Simulation summary

We ran r²SCAN on tetragonal BaNd$_2$Mn$_2$O$_7$ (I4/mmm) and found that its G-modulus is 81 GPa and its E is 208 GPa.
When a (10$\bar{1}$2)-oriented hP12-WB$_2$ surface is calculated with r²SCAN, the workfunction is 4.70 eV.